Calculated properties

[r²SCAN] (11-20)-oriented Zr6FeAl2 surface (P-62m), Zr termination above 2 Zr: E_vac − EF = 3.62 eV
[r²SCAN] Zr3Zn3N (Fd-3m), (110) surface, ending in half a plane of Zn over 2 Zr: E_vac − EF = 3.53 eV
[r²SCAN] (1 1 1)-oriented C15 Laves phase BaPd2 surface (Fd-3m), half a plane of Pd termination above Ba: E_vac − EF = 2.17 eV
[r²SCAN] Cu13Ge3MoS16 (P-43n), (100) surface, ending in 2 Cu (out of Cu7Ge) over 8 S: E_vac − EF = 5.95 eV
[r²SCAN] (10-11)-oriented Ta14AuS2 surface (R-3), half a plane of Ta termination above Au: E_vac − EF = 4.16 eV
[r²SCAN] (0 0 1)-oriented CrFe3Al2 surface (Cmmm), 3 Al termination above 3 Fe: E_vac − EF = 3.68 eV
[r²SCAN] (1 0 0)-oriented Ti6Co16Si7 surface (Fm-3m), Ti4Si3 termination above 4 Co: E_vac − EF = 3.89 eV
[r²SCAN] (10-10)-oriented YPd2Ga3 surface (P6/mmm), Pd termination above 2 Ga: E_vac − EF = 4.40 eV